Simulation summary

## Al (#225), uniaxial strain ε$_{zz}$, z ⊥ (110), ε$_{xx}$ = ε$_{yy}$ = ε$_{xy}$ = 0
DFT (r2SCAN) results
distance between the Al-Al neighbours that the load stretches most (at 0% tensile strain): 2.820 Å
distance between the Al-Al neighbours that the load stretches most (at 1.2% tensile strain): 2.854 Å
distance between the Al-Al neighbours that the load stretches most (at 3% tensile strain): 2.905 Å
distance between the Al-Al neighbours that the load stretches most (at 6% tensile strain): 2.989 Å
distance between the Al-Al neighbours that the load stretches most (at 9% tensile strain): 3.074 Å
distance between the Al-Al neighbours that the load stretches most (at 12% tensile strain): 3.158 Å

## Al$_2$Pt (#225), cubic fluorite, shear plane (001), shear direction [100], all other σ$_{ij}$ = 0
DFT (r2SCAN) results
distance between the Al-Al neighbours that the load stretches most (at 0% shear strain): 2.949 Å
distance between the Al-Al neighbours that the load stretches most (at 1.4% shear strain): 2.975 Å
distance between the Al-Al neighbours that the load stretches most (at 3.5% shear strain): 3.021 Å
distance between the Al-Al neighbours that the load stretches most (at 7% shear strain): 3.128 Å
distance between the Al-Al neighbours that the load stretches most (at 8.8% shear strain): 3.192 Å

## AuAl2 (Fm-3m), fluorite-type structure, in tension along [100], other stresses relaxed
DFT (r2SCAN) results
remark: past the first instability in r2SCAN
distance between the Al-Al neighbours that the load stretches most (at 17.5% tensile strain): 3.528 Å
distance between the Al-Al neighbours that the load stretches most (at 20% tensile strain): 3.603 Å
distance between the Al-Al neighbours that the load stretches most (at 22.5% tensile strain): 3.678 Å
distance between the Al-Al neighbours that the load stretches most (at 25% tensile strain): 3.753 Å
distance between the Al-Al neighbours that the load stretches most (at 27.5% tensile strain): 3.829 Å
distance between the Al-Al neighbours that the load stretches most (at 30% tensile strain): 3.904 Å